Computed values

Cl4Cu2FK (space group P-1)
functional: r2SCAN
volume: 23.1 Å³ per atom

KNO6W (space group P21), NSP calculation
functional: r²SCAN+rVV10
volume: 13.5 Å³ per atom

magnesium oxide (Mg3O2) (space group P-3m1)
functional: r2SCAN
volume: 11.7 Å³ per atom

BaCuInRaS4 (space group P21/c), NSP calculation
functional: r2SCAN
volume: 26.5 Å³ per atom

barium thorium zirconium nitride (Ba2ThZr4N8) (space group I4/mmm)
functional: r2SCAN
volume: 16.0 Å³ per atom

Cs4STe (space group P4/mmm)
functional: r2SCAN
volume: 52.2 Å³ per atom

Sr2IrSiSe6 (space group P21)
functional: r2SCAN
volume: 26.0 Å³ per atom

hexagonal Bi2Ge2Te5 (space group P-3m1)
functional: vdW-DF3-opt2
volume: 31.1 Å³ per atom

calcium silver fluoride (CaAgF4) (space group I4/mcm)
functional: HSE06
volume: 13.9 Å³ per atom

manganese iron indium oxide (MnFe3In4O12) (space group P21/m)
functional: r²SCAN+U+rVV10
volume: 11.7 Å³ per atom

copper gallium oxide (CuGa3O6) (space group P-1)
functional: r2SCAN
volume: 10.4 Å³ per atom

titanium nickel phosphide (Ti2Ni4P3) (space group P21/m)
functional: r²SCAN+rVV10
volume: 11.9 Å³ per atom

gold ruthenium oxide (Au2RuO5) (space group Pmma)
functional: r2SCAN
volume: 14.6 Å³ per atom

calcium nickel indium oxide (CaNiIn2O5) (space group Pbam)
functional: r²SCAN+U
volume: 12.0 Å³ per atom

Cr5S8 (space group C2/m)
functional: r2SCAN
volume: 17.4 Å³ per atom

CdI2O (space group P3)
functional: r²SCAN+rVV10
volume: 30.6 Å³ per atom